Simulation summary

| Formula | Symmetry | lab value | Functional | Remark | Bulk modulus K [GPa] |
|---|---|---|---|---|---|
| cubic Al₄As₃P | Pm-3m | - | PBEsol | - | 93 |
| LaRhPdSbAs | P4/nmm | - | SevenNet-0 (machine-learned potential) | - | 113 |
| rhombohedral intermetallic Mg₄Au₃Cu | R-3m | - | MACE-MPA-0 (machine-learned potential) | - | 72 |
| rhombohedral cadmium metastannate | R3c | CdSnO3 (phase not stated): bulk modulus = 185 GPa | MACE-MPA-0 (machine-learned potential) | - | 147 |
| rhombohedral lithium lutetium sulfide LiLuS₂ | R-3m | - | PET-MAD-S 1.6 (machine-learned potential) | - | 54 |
| monoclinic Ba₃Sr₃Bi₂SbCl₃ | Cm | - | PET-MAD-S 1.6 (machine-learned potential) | - | 22 |
| rhombohedral intermetallic AuInSn₂ | R3m | - | PET-OMAD-S (machine-learned potential) | doubtful: it relaxed to a cell whose proportions differ from the given one's by over 8% | 51 |
| orthorhombic intermetallic Nb₅VCoRh | Pmm2 | - | PBEsol | - | 214 |